1. V_O with 2 added H near the a-Al2O3/a-InGa3Zn2O8 interface, 0.4 angstroms inside the Al2O3 (amorphous) from interface 2: r2SCAN (remark: one site in one model; one charge is only metastable; includes a wider rearrangement of the stack; the same calculation in HSE06 missed its lab check) (+2/+1) charge transition level above the VBM of amorphous InGa3Zn2O8 4.59 eV, (+2/0) charge transition level above the VBM of amorphous InGa3Zn2O8 2.49 eV